DFT results

## Sc3GeS2 [Immm], (001) facet, 5.6 Å thick film
r2SCAN meta-GGA results
average nearest-neighbour interatomic distance: 2.615 angstrom
extent of the slab's atomic coordinates along the surface normal: 3.827 angstrom
shortest interatomic distance d_min: 2.567 angstrom

## La2AsTe [P4/mmm], (110) surface, 9.4 Å film
r2SCAN meta-GGA results
average nearest-neighbour interatomic distance: 3.071 angstrom
extent of the slab's atomic coordinates along the surface normal: 6.905 angstrom
shortest interatomic distance d_min: 2.918 angstrom

## Cr2Co [I4/mmm], (110) facet, 8.5 Å thick film
r2SCAN meta-GGA results
average nearest-neighbour interatomic distance: 2.360 angstrom
extent of the slab's atomic coordinates along the surface normal: 6.801 angstrom
shortest interatomic distance d_min: 2.321 angstrom

## TiPt5 [Cmmm], (100) facet, 3.9 Å thick film
r2SCAN meta-GGA results
average nearest-neighbour interatomic distance: 2.590 angstrom
extent of the slab's atomic coordinates along the surface normal: 1.908 angstrom
shortest interatomic distance d_min: 2.548 angstrom

## Mg5Bi, (10-10) slab, t_film ≈ 8 Å, surface ∥ parent {11-20}_hex, In replacing the outermost Mg
DFT (PBEsol) results
average nearest-neighbour interatomic distance: 3.036 angstrom
out-of-plane distance between the outermost atoms: 7.150 angstrom
substituent–host NN distance in the slab: 2.985 angstrom

## ErFe2B2 [I4/mmm], (100) surface, 3.6 Å film
DFT (PBEsol) results
average nearest-neighbour interatomic distance: 1.991 angstrom
extent of the slab's atomic coordinates along the surface normal: 2.793 angstrom
shortest interatomic distance d_min: 1.695 angstrom

## Mg2CdZnSe4 [P3m1], (11-20) surface, 10.4 Å film
HSE06 hybrid DFT results
average nearest-neighbour interatomic distance: 2.506 angstrom
extent of the slab's atomic coordinates along the surface normal: 8.952 angstrom
shortest interatomic distance d_min: 2.389 angstrom

## SiGeO4 [Cmmm], (010) facet, 9.2 Å thick film
DFT (PBEsol) results
average nearest-neighbour interatomic distance: 1.801 angstrom
extent of the slab's atomic coordinates along the surface normal: 8.434 angstrom
shortest interatomic distance d_min: 1.705 angstrom

## InGaP2 [Cm], (010) surface, 8.0 Å film
HSE06 hybrid DFT results
average nearest-neighbour interatomic distance: 2.393 angstrom
extent of the slab's atomic coordinates along the surface normal: 6.614 angstrom
shortest interatomic distance d_min: 2.326 angstrom

## Pt2Sn5 [R-3m], (10-11) surface, 7.8 Å film
r2SCAN meta-GGA results
average nearest-neighbour interatomic distance: 2.748 angstrom
extent of the slab's atomic coordinates along the surface normal: 6.818 angstrom
shortest interatomic distance d_min: 2.679 angstrom

## AuIn, (001) slab, approx. thickness 13 Å, Pd instead of the outermost In
DFT (PBEsol) results
average nearest-neighbour interatomic distance: 2.721 angstrom
out-of-plane distance between the outermost atoms: 10.64 angstrom
substituent–host NN distance in the slab: 2.683 angstrom

## KGdS2 [R-3m], (11-20) surface, 6.1 Å film
DFT (PBEsol) results
average nearest-neighbour interatomic distance: 2.769 angstrom
extent of the slab's atomic coordinates along the surface normal: 4.373 angstrom
shortest interatomic distance d_min: 2.600 angstrom